crystal	symmetry	theory	result
monoclinic Zr2TiNi2Pd2As4	Pm	r2SCAN meta-GGA	4d-projected electron count per Zr site in the occupied bands 3.1; centre of gravity of the occupied Zr 4d states with respect to the Fermi energy -3.01 eV; 3d-projected electron count per Ti site in the occupied bands 2.9; centre of gravity of the occupied Ti 3d states with respect to the Fermi energy -2.30 eV; 3d-projected electron count per Ni site in the occupied bands 8.9; centre of gravity of the occupied Ni 3d states with respect to the Fermi energy -2.22 eV
orthorhombic NbVGa	Imma	r2SCAN meta-GGA	4d-projected electron count per Nb site in the occupied bands 4.2; centre of gravity of the occupied Nb 4d states with respect to the Fermi energy -1.79 eV; 3d-projected electron count per V site in the occupied bands 3.9; centre of gravity of the occupied V 3d states with respect to the Fermi energy -1.51 eV; 4s-projected electron count per Ga site in the occupied bands 1.0; centre of gravity of the occupied Ga 4s states with respect to the Fermi energy -7.26 eV
Zr5AlPb2	I4/mcm	r2SCAN meta-GGA	4d-projected electron count per Zr site in the occupied bands 3.1; centre of gravity of the occupied Zr 4d states with respect to the Fermi energy -1.38 eV; 3p-projected electron count per Al site in the occupied bands 2.4; centre of gravity of the occupied Al 3p states with respect to the Fermi energy -2.14 eV; 6s-projected electron count per Pb site in the occupied bands 1.4; centre of gravity of the occupied Pb 6s states with respect to the Fermi energy -9.20 eV
La2Ti3O9	C2/m	r2SCAN meta-GGA	5d-projected electron count per La site in the occupied bands 1.1; occupied La 5d band center relative to the valence band maximum -2.78 eV; 4f-projected electron count per La site in the occupied bands 0.2; occupied La 4f band center relative to the valence band maximum -1.64 eV; 3d-projected electron count per Ti site in the occupied bands 1.9; occupied Ti 3d band center relative to the valence band maximum -3.35 eV
tetragonal Tl2CdSnS4	I-42m	r2SCAN+rVV10	6s-projected electron count per Tl site in the occupied bands 1.8; occupied Tl 6s band center relative to the valence band maximum -4.43 eV; 6p-projected electron count per Tl site in the occupied bands 1.0; 4d-projected electron count per Cd site in the occupied bands 10; occupied Cd 4d band center relative to the valence band maximum -8.29 eV; 5s-projected electron count per Sn site in the occupied bands 1.2
orthorhombic Au3GaSi	Cmcm	r2SCAN meta-GGA	5d-projected electron count per Au site in the occupied bands 9.6; centre of gravity of the occupied Au 5d states with respect to the Fermi energy -4.58 eV; 4s-projected electron count per Ga site in the occupied bands 1.4; centre of gravity of the occupied Ga 4s states with respect to the Fermi energy -6.09 eV; 4p-projected electron count per Ga site in the occupied bands 2.0; centre of gravity of the occupied Ga 4p states with respect to the Fermi energy -3.76 eV
La2TiVO6	P21/c	r2SCAN+U	3d-projected electron count per V site in the occupied bands 3.4; occupied V 3d band center relative to the valence band maximum -1.48 eV; 2p-projected electron count per O site in the occupied bands 4.9; occupied O 2p band center relative to the valence band maximum -4.82 eV
cubic Ba2CoTeO6	Fm-3m	r2SCAN+U	5p-projected electron count per Ba site in the occupied bands 5.9; occupied Ba 5p band center relative to the valence band maximum -10.45 eV; 3d-projected electron count per Co site in the occupied bands 7.2; occupied Co 3d band center relative to the valence band maximum -2.75 eV; 5s-projected electron count per Te site in the occupied bands 0.7; occupied Te 5s band center relative to the valence band maximum -9.55 eV